Computed values

| crystal | system | method | remark | result |
|---|---|---|---|---|
| a-SiO2 (4.1 F/nm²) | etch step (*O)2SiF2 + HF(g) + HF(g) → (*O)SiF3 + *OH + HF(g) (HF breaking the Si-O back bond, with a second HF as the proton's relay; once the site has reacted with 1 HF), reacting Si: initial d(Si-F) = 1.56, 1.57 Å, d(Si-O) = 1.60, 1.60 Å, 1.60 Å bond broken, 1.45 nm² supercell | HSE06-D3(BJ)//r2SCAN+rVV10 | one edge is a state of the slab's back; one patch of a glass that a learned potential made; one site of one small amorphous model; the surface is metastable, as it has a lower form | lowest unoccupied energy level of the slab relative to vacuum after the reaction step and removal of any gaseous product -1.96 eV |
| otherwise saturated H/Si(001)-(2×1) surface | reaction Ga(CH3)2* + H* → GaCH3* + CH4(g) (elimination from an adsorbed fragment; the group's CH3 leaves with the other site's H) at the two atoms of one dimer (Ge-Ga(CH3)2 and Ge-H), computational cell spanning 2.36 nm^2 | r2SCAN+rVV10 | its k-points omit Γ, so the gap may be too wide | slab LUMO energy relative to vacuum after the reaction step (any gaseous product removed) -3.21 eV |
| β-Si3N4(0001) functionalized with 6.0 NH2 and 6.0 NH per square nanometer | reaction N-H* + Ti(OEt)4 → N-Ti(OEt)3* + EtOH (first ligand exchange), computational cell spanning 1.50 nm^2 | HSE06-D3(BJ)//r2SCAN+rVV10 | - | slab LUMO energy relative to vacuum after the reaction step (any gaseous product removed) -0.85 eV |
| GeO2(110) (rutile, P4_2/mnm, clean surface) | etch step *Ge + *OH + HBr(g) → *Ge-Br + H2O(g) (HBr turning OH into H2O; once the site has reacted with 1 HBr), lateral cell size: 1.07 nm² | HSE06-D3(BJ)//r2SCAN+rVV10 | sensitive to the slab's thickness | lowest unoccupied energy level of the slab relative to vacuum after the reaction step and removal of any gaseous product -5.94 eV |